Computed values

Si, Si_i center, charge -1, spin 1/2, about C2v symmetry, nucleus: Si with 4 Si at 2.35 to 2.37 Å, 5.25 Å from the atom with the most spin, mean of 4 alike
functional: HSE
remark: probably depends on the cell's size; sensitive to the k-mesh
net spin on the atom (in its Voronoi cell): 0.017 electrons
net s spin on the atom (in its PAW sphere): 0.001 electrons
net p spin on the atom (in its PAW sphere): 0.004 electrons

4H-SiC (space group P63mc), O_i-B_Si complex, 4H polytype, charge 0, spin 1/2, on the hexagonal site of Si, about C1 symmetry, nucleus: Si with 4 C at 1.82 to 1.89 Å, 1.82 Å from the atom with the most spin, mean of 2 alike
functional: DD-PBE0 on HSE06 geometries
net spin on the atom (in its Voronoi cell): 0.016 electrons